First-principles data

formula; symmetry; case; method; remark; result; measured
arsenopyrite-type RhP2; P21/c; (100) surface, 10.6 Å film; DFT-PBEsol; -; surface energy γ 1.29 J/m²; -
hexagonal Rh3Pt(0001); P63/mmc, no. 194; 8.8 Å film; r²SCAN+SOC; -; surface energy γ 1.99 J/m²; -
trigonal TiPtSe3Te; P3m1, no. 156; neutral H_i, 24-atom cell; HSE06+D3(BJ); -; electronic density of states near the Fermi level (within about 0.4 eV) 0.290 states/eV per atom; -
monoclinic Ni17PtSi6; C2, no. 5; -; DFT (r2SCAN); -; electronic density of states near the Fermi level (within about 0.4 eV) 0.755 states/eV per atom; -
PdCd; P4/mmm; (110) surface, 6.4 Å film; DFT-PBEsol; -; calculated energy gap 0.00 eV; -
hexagonal MgPt2Ga; P63/mmc, no. 194; neutral V_Ga, 32-atom cell, from the pure elements; PET-OMAD-S (machine-learned potential); -; defect formation energy 2.73 eV; -
CaYPt2; Fm-3m; (110) surface, 9.7 Å film; DFT (r2SCAN); doubtful; electronic density of states near the Fermi level (within about 0.2 eV) 0.444 states/eV per atom; -
monoclinic HgZn2Te3; Cc, no. 9; -; hybrid DFT (HSE06); -; formation energy from the elements -0.50 eV per atom; -
orthorhombic Ni3P(001); Cmcm, no. 63; 9.9 Å film; HISS; -; calculated energy gap 0.00 eV; bulk Ni3P (I-4): band gap 0 eV (a metal, no gap)
cubic CaAu7; Fm-3m, no. 225; neutral V_Au (next to 10 Au and 2 Ca), 32-atom cell; MS-B86bl; -; electronic density of states near the Fermi level (within about 0.4 eV) 0.338 states/eV per atom; -
tetragonal YNb2Al4; I4/mmm, no. 139; neutral Al_Nb, 28-atom cell, from the pure elements; DFT (r2SCAN); -; defect formation energy 0.61 eV; -
tetragonal MnPd4(001); I4/m, no. 87; 7.8 Å film; DFT (r2SCAN); not the ground state; surface energy γ 1.69 J/m²; -
monoclinic Hf3ZrTiSe10; Cm, no. 8; two-dimensional (2D) nanosheet, 2 layers; TM; -; valence band maximum below the vacuum level 5.51 eV; -
tetragonal Cu2ZnGeTe4; I-4, no. 82; Ir_Cu (site 2 of 2), 1 in 8; DFT-PBEsol; doubtful; energy of substitution 1.42 eV; -
cubic LaAg4Zn; F-43m, no. 216; Ni_Ag, 1 in 16; BEEF-vdW; -; electronic density of states near the Fermi level (within about 0.4 eV) 0.507 states/eV per atom; -
monoclinic Nb5V(010); C2/m, no. 12; 6.8 Å film; HSE12s; doubtful: it includes the strain energy of another functional's geometry; surface energy γ 2.18 J/m²; -
CdZn3O4; Pmn21; Br substituting for O (site 1 of 3), 1 in 16; DFT (r2SCAN); -; "unit-cell edge length a 6.753 Å; b-axis length 5.883 Å; cell parameter along the c axis 5.417 Å; mean dopant–neighbour distance over the 4 closest atoms 2.593 Å; relative change in volume per atom 5.197 %"; -
VWMoPd; I4mm; -; DFT (r2SCAN); -; "mass density 12.14 g/cm3; mean nearest-neighbour distance 2.659 Å; unit-cell edge length a 4.426 Å; cell parameter along the c axis 24.42 Å; V–neighbour distance averaged over the 14 closest atoms 2.861 Å; W–neighbour distance averaged over the 14 closest atoms 2.865 Å"; -
cubic Ba4As; Pm-3m, no. 221; -; DFT (r2SCAN); -; electronic density of states near the Fermi level (within about 0.4 eV) 1.030 states/eV per atom; -
Zr2Sn; I4/mcm; -; DFT (r2SCAN); -; formation energy from the elements -0.51 eV per atom; -
monoclinic AgCuGa2Se2Te2; C2, no. 5; Zn_Ga (site 1 of 2), 25% Zn; hybrid DFT (HSE06); -; "calculated maximum bandgap in the neighbourhood of the Fermi energy 0.874 eV; calculated ε(lowest unoccupied) − ε(highest occupied) 0.000 eV"; -
orthorhombic Ca5Ga2Al; Fmmm, no. 69; Zn_Ga, 1 in 8; PET-MAD-S 1.6 (machine-learned potential); -; energy of substitution 0.62 eV; -
monoclinic Cu4In3GaO8; P2/m, no. 10; N_O (site 3 of 4), 1 in 16; DFT-PBEsol; -; energy of substitution 3.79 eV; -
tetragonal Ti2Ag; I4/mmm, no. 139; W_Ag, 1 in 9; rev-vdW-DF2; doubtful: it includes the strain energy of another functional's geometry; energy of substitution 0.96 eV; -